vdW-DF2 predicts that Zn substituting for Co in Heusler MnCo2Si (space group Fm-3m) (1 in 16) (remark: doubtful: it includes the strain energy of another functional's geometry) has a substitution energy of 1.7 eV.